First-principles data

DFT-r2SCAN predicts that Sc$_{3}$Au$_{2}$Hg$_{3}$ (space group P$\bar{6}$2m) has a shear modulus of elasticity of 24 GPa and a modulus of elasticity of 65 GPa.
r2SCAN+rVV10 gives PdSeO$_{3}$ (palladium selenite) (space group C2/m) a shear modulus of elasticity of 19 GPa and a modulus of elasticity of 48 GPa.
DFT-r2SCAN gives SrTiSi$_{2}$O$_{7}$ (space group Cmcm) a shear modulus of elasticity of 50 GPa and a modulus of elasticity of 130 GPa.
DFT-r2SCAN predicts that parkerite-type Pd$_{3}$Bi$_{2}$Se$_{2}$ has a shear modulus of elasticity of 14 GPa and a modulus of elasticity of 40 GPa.
DFT-r2SCAN predicts that Mn$_{4}$FeGe$_{3}$ (space group P6$_{3}$22) has a shear modulus of elasticity of 59 GPa and a modulus of elasticity of 150 GPa.
DFT-r2SCAN gives CaNi$_{3}$ZnAl (space group P$\bar{6}$2m) a shear modulus of elasticity of 59 GPa and a modulus of elasticity of 150 GPa.
DFT-r2SCAN gives Sc$_{3}$PdCu$_{8}$ (space group P3m1) a shear modulus of elasticity of 50 GPa and a modulus of elasticity of 134 GPa.
DFT-r2SCAN predicts that TiTa$_{3}$N$_{4}$ (space group Pm$\bar{3}$m) has a shear modulus of elasticity of 144 GPa and a modulus of elasticity of 380 GPa.
r2SCAN+rVV10 predicts that YCr(BO$_{3}$)$_{2}$ (space group R$\bar{3}$) has a shear modulus of elasticity of 78 GPa and a modulus of elasticity of 206 GPa.
r2SCAN+rVV10 predicts that NbPtTe$_{5}$ (space group Cmcm) has a shear modulus of elasticity of 19 GPa and a modulus of elasticity of 48 GPa.
r2SCAN+rVV10 predicts that Ga$_{2}$TeS$_{2}$ (space group I4$_{1}$md) has a shear modulus of elasticity of 24 GPa and a modulus of elasticity of 57 GPa.
DFT-r2SCAN gives Ta4Sn (space group C2/m) a shear modulus of elasticity of 55 GPa and a modulus of elasticity of 149 GPa.
DFT-r2SCAN gives ZrSb (space group Cmcm) a shear modulus of elasticity of 60 GPa and a modulus of elasticity of 149 GPa.
DFT (LDA) gives LaCu$_{4}$Al$_{2}$ (space group Pnma) a shear modulus of elasticity of 42 GPa and a modulus of elasticity of 113 GPa.
DFT-r2SCAN gives LaNi$_{3}$Ge$_{2}$ (space group Imma) a shear modulus of elasticity of 53 GPa and a modulus of elasticity of 139 GPa.
DFT-r2SCAN gives Pd8Se (space group I4/mmm) a shear modulus of elasticity of 22 GPa and a modulus of elasticity of 64 GPa.
r2SCAN+U gives Ti$_{7}$V$_{16}$WO$_{32}$ (space group I$\bar{4}$2m) a shear modulus of elasticity of 63 GPa and a modulus of elasticity of 170 GPa.
DFT-r2SCAN gives Tm$_{2}$Co$_{3}$Si (space group P6$_{3}$/mmc) a shear modulus of elasticity of 56 GPa and a modulus of elasticity of 145 GPa.
DFT-r2SCAN predicts that Zr$_{5}$BBi$_{3}$ (space group P6$_{3}$/mcm) has a shear modulus of elasticity of 64 GPa and a modulus of elasticity of 160 GPa.
r2SCAN+rVV10 predicts that EuGa$_{2}$Te$_{4}$ (space group Cccm) has a shear modulus of elasticity of 19 GPa and a modulus of elasticity of 48 GPa.
DFT-r2SCAN predicts that Fe$_{4}$Ni$_{5}$ (space group P4/mmm) has a shear modulus of elasticity of 90 GPa and a modulus of elasticity of 234 GPa.
DFT-r2SCAN predicts that Zr2Au3 (space group P4/nmm) has a shear modulus of elasticity of 55 GPa and a modulus of elasticity of 147 GPa.
r2SCAN+rVV10 predicts that Zn4SeS3 (space group R3m) has a shear modulus of elasticity of 34 GPa and a modulus of elasticity of 88 GPa.
DFT-r2SCAN predicts that AcAlO$_{3}$ (space group Pm$\bar{3}$m) has a shear modulus of elasticity of 135 GPa and a modulus of elasticity of 331 GPa.